| formula | system | theory | remark | reaction energy of the ligand's uptake [eV] |
|---|---|---|---|---|
| fluorinated (-111)-oriented slab of monoclinic HfO2 with 18.3 × 10¹⁴ fluorine atoms per cm² | reaction Hf* + F* + SiH4(g) → HfH* + SiH3F(g) at a top Hf atom (originally bonded to 6 F; already out on the surface, 6.3 Å from its lattice site), in a rebuilt form of the surface, 1.31 nm² cell | ωB97M-V//r2SCAN+rVV10 | not checked against measurements; the surface has many rebuilt forms, and lower ones may exist; the surface is metastable, as it has a lower form | 1.20 |
| α-AlF3(01-12) at the hexacoordinated surface site | reaction Al* + F* + HBr(g) → AlBr* + HF(g) at a top Al atom (originally bonded to 6 F), 1.92 nm² cell | r2SCAN+rVV10 | not checked against measurements | 0.38 |
| GaF3(01-12) with a single extra GaF3 formula unit | reaction Ga(HCOO)* + F* + HCOOH(g) → Ga(HCOO)2* + HF(g) at the added Ga atom (originally bonded to 6 F), 2.01 nm² cell | ωB97M-V//r2SCAN+rVV10 | not checked against measurements; a state may be metastable | -0.65 |
| non-crystalline ZrF4 | reaction Zr* + F* + C2H6(g) → Zr(C2H5)* + HF(g) at a top Zr atom (originally bonded to 6 F), 1.39 nm² cell | HSE06-D3(BJ)//r2SCAN+rVV10 | not checked against measurements; one site of one small amorphous model | 2.11 |
| HfF4(-111) | reaction Hf(acac)2* + F* + Hacac(g) → Hf(acac)3* + HF(g) at a top Hf atom (originally bonded to 6 F), 1.78 nm² cell | RPBE//r2SCAN+rVV10 | not checked against measurements; a state may be metastable | 2.28 |